Computed values

Compound, Symmetry, System, Method, Remark, Extrinsic diffusion activation energy (fixed vacancy concentration) [eV]
ZrC (zirconium monocarbide), Fm3̄m, "Ge diffusing by the vacancy mechanism, substituting for C, as a complex with a vacant C site", r²SCAN, this method missed its lab check, 2.92